Calculated properties

| compound | symmetry | case | theory | remark | conduction-band effective mass [m0] |
|---|---|---|---|---|---|
| Sr₄Cu₄SOSe₂F₄ | I4mm, tetragonal | - | DFT-r2SCAN | - | 0.36 |
| Sr₂SnI₆ (strontium tin iodide) | C2/m, monoclinic | - | HLE17 | - | 0.92 |
| GaCl (gallium chloride) | C2/m, monoclinic | free-standing 2D crystal, 3-layer-thick film | DFT (LDA) | - | 0.50 |
| SnSiO₄ | Pmmm, orthorhombic | - | DFT-PBEsol | - | 0.26 |
| BaSrTi₂O₆ (barium strontium titanium oxide) | R3m, rhombohedral | - | N12 | - | 1.02 |
| CdAt₂ | R-3m, rhombohedral | free-standing 2D crystal, layer number N = 1 | r²SCAN+D3(BJ) | - | 0.41 |
| Mg3HgO2S2 | C2 | - | DFT-PBEsol | - | 0.22 |
| TiGeTe₆ | C2/m, monoclinic | free-standing 2D crystal, layer number N = 1 | HSE06+D3(BJ) | - | 0.13 |
| Li₂HfBr₆ (lithium hafnium bromide) | P-31m, trigonal | - | r²SCAN+rVV10 | doubtful | 2.50 |
| orthorhombic SnSe | Pnma, orthorhombic | - | MS2 | - | 0.20 |
| SrO₄Cl₂ | Ccce, orthorhombic | free-standing 2D crystal, layer number N = 1 | r²SCAN+D3(BJ) | - | 0.88 |
| BaAuSbTe₃ | P2₁/m, monoclinic | - | DFT-r2SCAN | - | 0.24 |
| CaPb₄S₅ (calcium lead sulfide) | Immm, orthorhombic | - | DFT-r2SCAN | - | 0.28 |
| Mo₂SeTe₃ | Cm, monoclinic | free-standing 2D crystal, 2-layer-thick film | v2-sregTM | - | 0.68 |
| Mg₂CdHgTe₄ (magnesium cadmium mercury telluride) | P3m1, trigonal | - | DFT-PBEsol | - | 0.07 |
| Ba2SrB2O6 | C2/m | - | N12 | - | 0.66 |
| BaAl2Se4 | Cccm | - | TASK | - | 0.59 |
| Ba2SrIn2As2P2 | Cm | - | DFT-PBEsol | doubtful: the gap is so narrow that the bands may be inverted | 0.28 |
| Cs₂ThH₂S₄ | P-1, triclinic | - | r²SCAN+SOC | doubtful | 0.85 |
| Ba₈SnGe₃P₈ | P1, triclinic | - | DFT-r2SCAN | - | 0.57 |
| CoCl₃ (cobalt chloride) | C2/m, monoclinic | free-standing 2D crystal, layer number N = 1 | DFT (LDA) | doubtful | 8.30 |
| Pb₆Se₅Te | P-3m1, trigonal | - | vdW-DF-C09 | doubtful | 0.13 |
| AgBC₄P₂N₂ | Cmm2, orthorhombic | - | DFT-r2SCAN | doubtful | 2.68 |
| Mg₄Zr₃TiO₁₂ (magnesium zirconium titanium oxide) | P-1, triclinic | - | DFT-PBEsol | doubtful | 1.22 |
| Cs₆AgAuO₂ (cesium silver gold oxide) | P-6m2, hexagonal | - | DFT-r2SCAN | - | 0.59 |
| MgCdSeTe | R3m | - | DFT-PBEsol | - | 0.12 |
| Sn₄PtS₁₀ (tin platinum sulfide) | C2/m, monoclinic | - | r²SCAN+D3(BJ) | doubtful | 0.58 |
| Cs₂PbZn₂S₄ (cesium lead zinc sulfide) | C2/m, monoclinic | - | HSE03+SOC | - | 0.54 |
| In2MnZr2S6 | C2/m | - | DFT-r2SCAN | not the ground state | 0.66 |
| W₂MoS₄Te₂ | Cm, monoclinic | free-standing 2D crystal, 2-layer-thick film | DFT (LDA) | doubtful | 0.61 |
| BiSbSSe2 | Pm | - | rVV10 | doubtful: the gap is so narrow that the bands may be inverted | 0.20 |
| PbF₃ (lead fluoride) | Fm-3m, cubic | - | MGGAC | - | 0.51 |